Calculated properties

## alpha-aluminum(III) oxide, Zr(Al)-Zr(Al) associate, charge -1, spin 1/2, about Ci symmetry, nucleus: O with 2 Al at 1.74 to 1.83 Å and 2 Zr at 2.09 to 2.12 Å, 2.09 Å from the atom with the most spin, mean of 2 alike
HSE results
¹⁷O principal hyperfine coupling constant (smallest in magnitude): -5.24 MHz
¹⁷O principal hyperfine coupling constant (middle by magnitude): 5.65 MHz
largest-magnitude principal value of the ¹⁷O hyperfine tensor: 5.92 MHz
A_iso^core(¹⁷O): 2.49 MHz

## HfZrO4 (space group Pc), Mn on Hf's site, polar orthorhombic phase, Hf and Zr in alternate (001) planes, charge 0, spin 3/2, about C1 symmetry, nucleus: O with 1 Mn at 2.00 Å, 1 Hf at 2.13 Å and 2 Zr at 2.13 to 2.31 Å, 2.0 Å from the atom with the most spin
HSE results
¹⁷O principal hyperfine coupling constant (smallest in magnitude): -0.95 MHz
¹⁷O principal hyperfine coupling constant (middle by magnitude): -2.39 MHz
largest-magnitude principal value of the ¹⁷O hyperfine tensor: 5.90 MHz
A_iso^core(¹⁷O): -2.00 MHz

## m-zirconium(IV) oxide, point defect W(Zr), charge -1, spin 3/2, about C1 symmetry, nucleus: O with 2 Zr at 2.04 to 2.13 Å and 1 W at 2.12 Å, 2.12 Å from the atom with the most spin
HSE results
¹⁷O principal hyperfine coupling constant (smallest in magnitude): 0.70 MHz
¹⁷O principal hyperfine coupling constant (middle by magnitude): 2.04 MHz
largest-magnitude principal value of the ¹⁷O hyperfine tensor: 4.98 MHz
A_iso^core(¹⁷O): 0.59 MHz

## zirconium(IV) silicate (ZrSiO4) (space group I4_1/amd, #141), Vac(O)-La(Zr) associate, charge -2, spin 1/2, about Cs symmetry, nucleus: O with 1 Si at 1.62 Å, 1 Zr at 2.10 Å and 1 La at 2.47 Å, 5.19 Å from the atom with the most spin, mean of 2 alike
HSE results
¹⁷O principal hyperfine coupling constant (smallest in magnitude): -5.11 MHz
¹⁷O principal hyperfine coupling constant (middle by magnitude): -5.22 MHz
largest-magnitude principal value of the ¹⁷O hyperfine tensor: -9.10 MHz
A_iso^core(¹⁷O): 0.85 MHz